Calculated properties

crystal & symmetry & method & VB1–VB2 splitting [eV] \\
\hline
C$_{18}$H$_{18}$O & P2$_1$, monoclinic & r2SCAN+rVV10 & 0.06 \\
PbBa$_2$B$_6$O$_{12}$ & R-3, rhombohedral & DFT (r2SCAN) & 1.05 \\
Ga$_2$PbSe$_2$S$_2$ & Cccm, orthorhombic & r2SCAN+rVV10 & 0.07 \\
PtCuPS$_2$ & Cmc2$_1$, orthorhombic & DFT (r2SCAN) & 0.49 \\
Ba$_4$SiI$_4$ & C2/m, monoclinic & r2SCAN+rVV10 & 0.20 \\
Na$_4$CP$_2$O$_7$·2H$_2$O & P-4, tetragonal & r2SCAN+rVV10 & 0.00 \\
Fr2CuAsBr6 & Fm-3m & r2SCAN+rVV10 & 0.35 \\
AuIn5Se8 & P-42m & r2SCAN+rVV10 & 0.00 \\
Na2ScSbSe4 & #10 & r2SCAN+rVV10 & 0.88 \\
Na2ZnTi3O8 & R3m & DFT (r2SCAN) & 0.00 \\
BaMgBiI & R-3m & r2SCAN+rVV10 & 0.00 \\
Pb$_2$CN$_2$Cl$_2$ & C2/m, monoclinic & DFT (r2SCAN) & 0.77 \\
TmSm$_2$Rb$_3$Te$_6$ & C2/m, monoclinic & r2SCAN+rVV10 & 0.00 \\
Mg$_3$PbCl$_8$ & R-3m, rhombohedral & r2SCAN+rVV10 & 1.04 \\
YAuSe2 & Pc & DFT (r2SCAN) & 0.15 \\
Nd$_2$B$_8$O$_{15}$ & P2/c, monoclinic & DFT (r2SCAN) & 0.10 \\
AlH$_2$Cl$_3$ & Cmcm, orthorhombic & r2SCAN+rVV10 & 0.07 \\
beta-SiBr$_4$ & - & r2SCAN+rVV10 & 0.00 \\
Sn$_2$GeBr$_6$ & P-3m1, trigonal & r2SCAN+rVV10 & 0.05 \\
SnCsAs & C2/m, monoclinic & r2SCAN+rVV10 & 0.78 \\
C$_{14}$H$_{14}$FNO$_2$ & P-1, triclinic & r2SCAN+rVV10 & 0.01 \\
InGeTe$_3$ & R-3, rhombohedral & r2SCAN+rVV10 & 0.00 \\
Ga$_2$BaSiSe$_6$ & P1, triclinic & r2SCAN+rVV10 & 0.12 \\
Sr3Al2N4 & Pnna & DFT (r2SCAN) & 0.00 \\